Relaxed structures from a DFT study of the aqueous cleavage of the Si-Ge bond of SiH2(GeH3)-GeH3 (a cluster model of SiGe) by OH⁻; 2 further explicit waters

They can include metastable forms and fragments. Learned potentials proposed many of the starting structures.

The reactants' complex (2 Ge, 13 H, 3 O and 1 Si atoms, charge -1, singlet), relaxed in B3LYP-D4 in a continuum of water:
19
pbc="F F F"
Ge -1.28 1.883 -1.029
Si -1.579 -0.338 -0.199
Ge -0.292 -1.887 -1.485
O 2.093 0.606 0.759
O 0.59 1.956 2.357
O 1.823 -1.815 1.612
H 0.216 2.223 -1.171
H -1.933 2.93 -0.103
H -1.931 2.009 -2.424
H -3.019 -0.704 -0.302
H -1.198 -0.407 1.235
H -0.903 -2.029 -2.896
H -0.266 -3.287 -0.834
H 1.162 -1.402 -1.645
H 1.171 1.412 1.703
H -0.207 1.422 2.483
H 1.894 -2.402 0.845
H 1.925 -0.866 1.228
H 1.732 0.696 -0.134

The products' complex (2 Ge, 13 H, 3 O and 1 Si atoms, charge -1, singlet), relaxed in B3LYP-D4 in a continuum of water:
19
pbc="F F F"
Ge 0.651 -2.444 0.806
Si 1.647 -0.278 1.136
Ge -1.064 0.445 -2.312
O 0.57 0.871 1.449
O 0.608 3.147 0.143
O -1.976 0.239 1.556
H 1.716 -3.531 0.5
H -0.362 -2.495 -0.362
H -0.115 -2.944 2.057
H 2.648 -0.474 2.237
H 2.471 -0.008 -0.087
H 0.376 0.104 -1.902
H -1.344 1.934 -2.036
H -1.256 0.166 -3.813
H -0.997 0.475 1.505
H 0.088 2.99 -0.659
H 0.597 2.263 0.629
H -2.204 -0.042 0.658
H -2.051 -0.417 -1.506

An intermediate (2 Ge, 13 H, 3 O and 1 Si atoms, charge -1, singlet), relaxed in B3LYP-D4 in a continuum of water:
19
pbc="F F F"
Ge 0.29 -2.87 1.273
Si -0.638 -0.449 0.511
Ge 1.536 -0.044 -0.394
O -1.284 1.163 0.006
O 0.205 3.358 0.671
O -1.156 1.659 -2.679
H -0.814 -3.738 2.009
H 1.46 -3.016 2.33
H 0.777 -3.941 0.214
H -1.636 -1.246 -0.256
H -0.901 -0.26 1.965
H 1.781 1.345 -1.047
H 1.871 -1.104 -1.472
H 2.61 -0.203 0.711
H -2.203 1.316 0.277
H 1.061 3.172 0.257
H -0.345 2.567 0.441
H -1.404 0.827 -3.108
H -1.211 1.465 -1.71

An intermediate (2 Ge, 13 H, 3 O and 1 Si atoms, charge -1, singlet), relaxed in B3LYP-D4 in a continuum of water:
19
pbc="F F F"
Ge 1.336 0.197 -1.949
Si -1.037 0.493 -1.934
Ge -0.168 1.759 1.871
O -1.714 0.048 -0.476
O -1.007 -2.489 0.383
O 1.389 -1.692 1.586
H 1.92 0.634 -3.312
H 2.023 1.033 -0.851
H 1.714 -1.283 -1.729
H -1.365 1.91 -2.251
H -1.67 -0.378 -2.954
H -0.611 2.348 3.289
H 0.675 3.045 1.435
H 1.106 0.975 2.453
H -1.353 0.575 0.311
H -1.355 -1.616 0.086
H -1.656 -2.813 1.025
H 1.234 -0.764 1.837
H 0.54 -1.981 1.181
